| Formula | Case | Functional | Remark | E_TS − E(separated reactants) [eV] | Reaction barrier from the adsorbed state [eV] | Inhibitor-induced shift in transition-state energy (inhibited minus uninhibited surface, each at its best site) [eV] | E(adsorbed products) − E(separated reactants) [eV] |
|---|---|---|---|---|---|---|---|
| amorphous HfO₂ surface with an OH density of 6.7 nm⁻² | reaction HfCl4 → HfCl3* + Cl* at a full inhibitor layer of hexafluoroacetylacetone (enol) (bound by Hhfac + OH* → C5HO2F6* + H2O; 2.5 per nm²), less one molecule per cell,, surface cell area 1.19 nm² | HSE06-D3(BJ)//r²SCAN+rVV10 | not checked against measurements; one patch of a glass that a learned potential made; the reference layer relaxed to a lower form | -1.23 | 0.41 | 1.14 | -2.05 |